Calculated properties

Formula & Space group & Case & Theory & Remark & Result \\
\hline
PtSTe & C2/m & - & r2SCAN+D3(BJ)-ATM & - & density of states within about 0.4 eV of the Fermi level 0.260 states/eV per atom \\
SnAu$_2$Ti & P4/mmm & Ti$_{Au}^{0}$ defect, 32-atom cell & rev-vdW-DF2 & - & density of states within about 0.4 eV of the Fermi level 0.760 states/eV per atom \\
AlMn & P4/mmm & Hf$_{Mn}$ defect, 1 in 16 & HSE06 hybrid DFT & doubtful: the cell isn't fully relaxed & density of states within about 0.4 eV of the Fermi level 0.390 states/eV per atom; spin polarisation near the Fermi level -30.98 %; net spin moment of the cell 57.32 μB; largest spin moment on one atom 4.179 μB \\
ZnCuRh$_2$Sc$_4$ & R-3m & Vac$_{Sc}^{0}$ defect (8-fold site), 32-atom cell & r2SCAN meta-GGA & - & density of states within about 0.4 eV of the Fermi level 0.622 states/eV per atom \\
SnAuSb & F-43m & Au$_{i}^{0}$ defect, 24-atom cell & HSE12s & - & density of states within about 0.4 eV of the Fermi level 0.309 states/eV per atom \\
Al$_6$CuPt$_2$ & Immm & Pt$_{Cu}^{0}$ defect, 36-atom cell & EV93 & - & density of states within about 0.4 eV of the Fermi level 0.392 states/eV per atom \\
Pd$_4$Pt$_2$GeSi$_2$ & P1 & - & DFT (PBEsol) & - & density of states within about 0.4 eV of the Fermi level 0.218 states/eV per atom \\
Pd2CuSn4 & C2/m & - & r2SCAN meta-GGA & - & density of states within about 0.4 eV of the Fermi level 0.354 states/eV per atom \\
BiZnAg & C2/m & - & HSE06 hybrid DFT & - & density of states within about 0.4 eV of the Fermi level 0.209 states/eV per atom \\
TaSi$_2$C$_3$ & Cm & Si$_{i}^{0}$ defect, 36-atom cell & r2SCAN+SOC & - & density of states within about 0.4 eV of the Fermi level 0.167 states/eV per atom \\
LiTbCu2P2 & C2/m & - & DFT (PBEsol) & - & density of states within about 0.4 eV of the Fermi level 1.061 states/eV per atom; spin polarisation near the Fermi level -90.02 %; largest spin moment on one atom 5.843 μB \\
Cu$_3$CoY$_4$ & Pmm2 & Pd$_{Cu}$ defect (site 3 of 3), 1 in 12 & DFT (PBEsol) & - & density of states within about 0.4 eV of the Fermi level 0.817 states/eV per atom \\